First-principles data

When gaseous Co(NH2NH)(CO)3 is calculated with PW6B95-D3(BJ)//ωB97X-D3(BJ), the S–T gap (E_triplet − E_singlet) is 29.1 kJ/mol.
When a C atom (in C2H4O2; bonded to 3 H and C) of reacted acetic acid (inserted into a surface Si-Si bond) on Si(100)-(2×1) with one OH and one H coadsorbed on each dimer in a non-alternating arrangement along the row (areal coverage of 0.85 per square nanometer) is calculated with r2SCAN ΔSCF on r2SCAN+rVV10 geometries (remark: other products may be lower), the C 1s binding energy (referenced to the vacuum level of the adsorbate-free surface, calibrated to one measured line) is 289.59 eV.
We ran rev-vdW-DF2//r2SCAN+rVV10 on the etch step *OH + *OH → *O + H2O(g) (H2O forming from OH and a neighbouring OH; once the site has reacted with 2 HBr) on adsorbate-free rutile-type TiO2(110) (cell area 1.15 nm²) (remark: not checked against measurements; a better way to the gas may need less; sensitive to the slab's thickness) and found that its desorption energy of the gaseous reaction product is 1.49 eV.
When diethylzinc adsorbed on a full inhibitor layer of (dimethylamino)trimethylsilane (bound by SiMe3(NMe2) + H* → SiC3H9* + C2H7N; 2.8 per nm²), less one molecule per cell, on a-SiO2 with a surface OH coverage of 4.1 per nm² (1.45 nm² supercell, gas pressure 10 Pa) is calculated with transition-state theory on rev-vdW-DF2//r2SCAN+rVV10 (remark: not checked against measurements; one patch of a glass that a learned potential made; the slab has a lower form; with estimated vibrations), the log10 θ_mol,eq (fractional, non-reactive) at 250 °C is -7.8.
When SiH2Br adsorbate on Mo3Si(110), Si-terminated is calculated with rev-vdW-DF2, the adsorbate net charge from Bader charge analysis is -0.38 e, the Δφ on adsorption at 1.35 nm² per adsorbate is 0.28 eV and the highest harmonic wavenumber of the adsorbate is 2099 cm-1.
We ran transition-state theory on HSE06-D3(BJ)//r2SCAN+rVV10 on the reaction N-H* + SiMe2(NMe2)2 → N-SiMe2(NMe2)* + HNMe2 (SiMe2(NMe2)2 = bis(dimethylamino)dimethylsilane) on AlN(0001) with 0.75 ML NH2 + 0.25 ML NH3 on the surface Al atoms (1.00 nm² supercell, gas pressure 10 Pa) (remark: r2SCAN+rVV10 missed its lab check on sticking probabilities; the polar slab has an unscreened field) and found that its Arrhenius activation energy for reaction from the adsorbed state (250 °C) is 2.61 eV, its log k (base 10, k in s⁻¹) for the surface reaction from the adsorbed state at 250 °C is -16.3 and its log10 of the reaction probability at 250 °C is -29.2.
When a Ga atom (bonded to 5 O; 3.99 Å from the defect) at an O vacancy holding one H (charge +1; as H on metal; the missing O was bonded to 3 Ga; nearest metals Ga at 2.0 Å, Ga at 2.2 Å, Ga at 2.7 Å, Ga at 3.0 Å and Ga at 3.3 Å) in amorphous indium-gallium oxide (1:5 In:Ga) is calculated with DFT (r2SCAN) (remark: such values missed their lab check; a learned potential made the glass; includes a lasting rearrangement of the glass), the ⁷¹Ga QCC (C_Q) is 26.5 MHz and the asymmetry parameter η of the electric field gradient tensor is 0.73.
We ran r2SCAN on r2SCAN+rVV10 geometries on a Si atom (in SiH; bonded to H, and to 3 Ru of the surface) of reacted SiH4 (split into SiH (on Ru) and 3 × H (on Ru)) on bare (0001)-oriented ruthenium surface (areal coverage of 0.99 per square nanometer) (remark: other products may be lower) and found that its Q_Bader of Si (ground state) is 1.43 e, its net Bader charge of the core-ionized silicon atom, core-hole charge included is 0.33 e and its Bader electron gain ΔN of the adsorbate in response to core ionization (overestimates the transferred charge) is 1.75.